Simulation summary

Formula	Case	Functional	Remark	Thermodynamic threshold (T = 0 K) [eV]
gas-phase dissociative ionization e⁻ + MoMeF2 → MoMeF⁺ + F + 2 e⁻	-	PBE0-D3(BJ)//ωB97X-D3(BJ)	not checked against measurements	13.35
gas-phase electron–AsOF collision process yielding the AsO⁺ fragment ion, a neutral F atom and 2 free electrons	-	PBE0-D3(BJ)//ωB97X-D3(BJ)	not checked against measurements	13.22
dipolar dissociation (DD) channel e⁻ + Ti(SH)3 → [SH]⁻ + [Ti(SH)2]⁺ + e⁻ (gas phase)	-	r²SCAN-D4//ωB97X-D3(BJ)	not checked against measurements	8.67
the gas-phase dissociative ionization e⁻ + SiFBr2 → SiBr2 + F⁺ + 2 e⁻	-	B2GP-PLYP-D3(BJ)//ωB97X-D3(BJ)	not checked against measurements	22.01
dissociative electron ionisation of an isolated Al(SiH3)Cl2 molecule giving neutral Al(SiH3)Cl, Cl⁺ and 2 outgoing electrons	-	PBE0-D3(BJ)//ωB97X-D3(BJ)	not checked against measurements	17.84
the gas-phase dissociative ionization e⁻ + ZnCl(hfac) → Zn(hfac) + Cl⁺ + 2 e⁻	hfac: hexafluoroacetylacetonato	ωB97M-V//ωB97X-D3(BJ)	not checked against measurements	17.45
reaction CFClI2(g) + e⁻ → CFClI(g) + I⁻(g)	-	r²SCAN-D4//ωB97X-D3(BJ)	not checked against measurements	-1.35
gas-phase dissociative ionization e⁻ + GaHMeCl → GaMeCl⁺ + H + 2 e⁻	-	ωB97M-V//ωB97X-D3(BJ)	not checked against measurements	10.27
gas-phase dissociative ionization e⁻ + HNEtMe → CH2NHMe + CH3⁺ + 2 e⁻	parent molecule: ethylmethylamine	PBE0-D3(BJ)//ωB97X-D3(BJ)	-	13.33
gas-phase ion-pair formation e⁻ + V(vinyl)Cl3 → V(vinyl)Cl2⁺ + Cl⁻ + e⁻	-	PBE0-D3(BJ)//ωB97X-D3(BJ)	not checked against measurements; a ground state's spin is unsure	7.96
the gas-phase ion-pair formation e⁻ + VBr2 → VBr⁺ + Br⁻ + e⁻	-	PBE0-D3(BJ)//ωB97X-D3(BJ)	not checked against measurements	8.24
gas-phase electron–ReO3(NH2) collision process yielding the ReO2(NH2)⁺ fragment ion, a neutral O atom and 2 free electrons	-	r²SCAN-D4//ωB97X-D3(BJ)	not checked against measurements	15.01
gas-phase dissociative ionization e⁻ + Ga(NEtMe)3 → Ga(NEtMe)2⁺ + NEtMe + 2 e⁻	-	PBE0-D3(BJ)//ωB97X-D3(BJ)	not checked against measurements	8.78
gas-phase dissociative ionization e⁻ + SnH2Me → SnHMe⁺ (rearranged) + H + 2 e⁻	-	r²SCAN-D4//ωB97X-D3(BJ)	not checked against measurements	9.33
gas-phase ion-pair dissociation e⁻ + CFCl2Br → CFCl2⁺ + Br⁻ + e⁻	-	CCSD(T)//ωB97X-D3(BJ)	not checked against measurements	7.46
the gas-phase dissociative electron attachment e⁻ + HF → F + H⁻	-	r²SCAN-D4//ωB97X-D3(BJ)	not checked against measurements	5.00